Simulation summary

Q: What does r²SCAN+rVV10 give for Si,Ce:Hf0.5Zr0.5O2, orthorhombic Pbcn, 3.12% Si + 3.12% Ce on cation sites (0 GPa, Hf15Zr15SiCeO64 quasirandom supercell, single configuration)?
A: The effective coordination number of Si is 5.8, the mean bond distance of Si to its bonded neighbours is 1.838 Å, the effective coordination number of Hf is 5.8, the mean bond distance of Hf to its bonded neighbours is 2.081 Å, the effective coordination number of Zr is 5.8 and the mean bond distance of Zr to its bonded neighbours is 2.095 Å.